Computed values

formula  case  theory  remark  result
SiO2 on Si0.5Ge0.5(001) strained to Si  Si dangling bond (backed by two Si and one Ge, a model of the Pb1 centre) near the interface, 1.0 Å into the Si0.5Ge0.5 from interface 1, total charge 0, reaction: Si• + HCl → Si-Cl + H  LC-ωPBE  one path at one site in one model; a route with other bond changes is lower; not checked against measurements  forward activation energy 1.84 eV; reverse barrier 0.63 eV
germanium dangling bond with two Ge neighbors and one O neighbor, near the interface between Ge(001) and GeO2  0.9 Å into the Ge from interface 1, total charge 0, reaction: among the atoms of Ge-Cl + H2O, a step that breaks Ge-Cl and O-H and forms Ge-O, Ge-Cl, Ge-O and O-H  r²SCAN  one path at one site in one model; a more direct path may be much lower; may include a change elsewhere in the stack; more than one step, with one saddle converged; not checked against measurements  forward activation energy 0.67 eV; reverse barrier 0.85 eV
silicon dangling bond with two Si neighbors and one O neighbor, near the interface between Si(001) and HfSiO4  0.7 Å into the Si from interface 1, the upper (001) face of Si against HfSiO4, total charge 0, reaction: Si• + HF → Si-F + H  HISS  one path at one site in one model; the released atom ends up bonded, not free; not checked against measurements  forward activation energy 1.18 eV; reverse barrier 2.06 eV; reaction energy (negative = exothermic) -0.89 eV
an O vacancy near the interface of SiO2 on 4H-SiC(11-20)  5.0 Å into the amorphous SiO2 from interface 1, total charge 0, reaction: Si-Si + H2 → Si-H + H-Si  r2SCAN+rVV10  one path at one site in one model; not checked against measurements  forward activation energy 1.88 eV; reverse barrier 2.97 eV; reaction energy (negative = exothermic) -1.08 eV
O vacancy near the interface of a SiO2 layer on the polar faces of GaN  1.2 Å into the amorphous SiO2 from interface 1, the Ga face, (0001), of GaN against SiO2, total charge 0, reaction: the O vacancy + H2 → 2 H on its cations  HISS  one path at one site in one model; not checked against measurements  forward activation energy 1.55 eV; reverse barrier 2.83 eV; reaction energy (negative = exothermic) -1.28 eV